Within r2SCAN, Ag2SiS3 (space group Cmc21) is found to have a formation energy per atom of -0.48 eV per atom.

Within PBEsol+SOC, the Mn-Fe-Co-Al compound Mn2FeCoAl8 (space group I4/mmm) is found to have a D(E) averaged from about 0.4 eV below to about 0.4 eV above E_F of 0.547 states/eV per atom, a maximum site-projected spin moment of 0.991 μ_B, a highest atom-resolved orbital moment m_L in absolute value of 0.021 μ_B and an alloy formation enthalpy from the P4/mmm parent compounds MnFeAl4 and MnCoAl4 of 5.690 meV atom⁻¹.